{"formula": "TiNa₄O₄", "sg": "#2", "xc": "r2SCAN shifted to the HSE06 gap", "refractive index at long wavelengths": 1.67, "electronic permittivity": 2.80, "refractive index at 589 nm": 1.70, "birefringence at long wavelengths": 0.023, "birefringence at 589 nm": 0.025, "Abbe number": 34}
{"formula": "Al₄GaCu", "sg": "#12", "xc": "r2SCAN", "electrons per atom (filled shells, Cu 3d)": 9.7, "band centre from the Fermi level (filled shells, Cu 3d) [eV]": -3.69, "electrons per atom (filled shells, Ga 4s)": 1.2, "band centre from the Fermi level (filled shells, Ga 4s) [eV]": -6.15, "electrons per atom (filled shells, Ga 4p)": 2.3, "band centre from the Fermi level (filled shells, Ga 4p) [eV]": -4.51}
{"formula": "TiCuKSe₃", "sg": "#11", "xc": "r2SCAN", "mean Bader basin volume (K) [Å³]": 21.4, "mean Bader basin volume (Cu) [Å³]": 13.2, "mean Bader basin volume (Ti) [Å³]": 9.8, "mean Bader basin volume (Se) [Å³]": 31.8}
{"formula": "In₃Ag₁₂Mg", "sg": "#123", "xc": "r2SCAN", "remark": "metallic, and in good metals electrons carry most of the heat", "bulk over shear modulus": 3.83, "longitudinal sound speed [km/s]": 3.60, "transverse sound speed [km/s]": 1.58, "mean sound speed [km/s]": 1.79, "Debye temperature [K]": 203, "minimum lattice thermal conductivity [W/(m K)]": 0.55}
{"formula": "Ga₂PtNiCo₂Mn₂", "sg": "#115", "xc": "r2SCAN", "remark": "metallic, and in good metals electrons carry most of the heat", "bulk over shear modulus": 2.12, "longitudinal sound speed [km/s]": 5.34, "transverse sound speed [km/s]": 2.87, "mean sound speed [km/s]": 3.21, "Debye temperature [K]": 410, "minimum lattice thermal conductivity [W/(m K)]": 1.1}
{"formula": "CuCs₂I₂Br₄", "sg": "#139", "xc": "r2SCAN+rVV10", "magnetic moment [μB per atom]": 0.11}
{"formula": "InZn₄Au₅", "sg": "#123", "xc": "r2SCAN", "colour CIELAB (L*)": 90, "colour CIELAB (a*)": 1, "colour CIELAB (b*)": -3, "colour CIELAB (C*)": 3}
{"formula": "C10H10Ag3N3O12S2", "sg": "Pc", "xc": "r2SCAN+rVV10", "electrons per atom (filled shells, N 2p)": 2.7, "band centre from the valence band top (filled shells, N 2p) [eV]": -6.89, "electrons per atom (filled shells, H 1s)": 0.5, "band centre from the valence band top (filled shells, H 1s) [eV]": -6.93, "electrons per atom (filled shells, S 3p)": 1.3, "band centre from the valence band top (filled shells, S 3p) [eV]": -7.24}